Calculated properties

[Ag(H<sub>2</sub>O)<sub>5</sub>]+ (solvent: water) (five-coordinate TBP, S = 0) was studied in B3LYP-D4/C-PCM with no outer waters (remark: a structure keeps a stray imaginary mode), where its min. Ag–water bond length equals 2.478 Å and its max. silver–water bond length r(Ag–O<sub>w</sub>) equals 2.505 Å.